{"formula": "ZrTiS4Br3Cl", "sg": "P1", "xc": "HISS+SOC", "remark": "doubtful: it includes the strain energy of another functional's geometry", "ΔE_mix vs. P1 Zr₂S₄Br₃Cl and P1 Ti₂S₄Br₃Cl [meV per atom]": 3.409}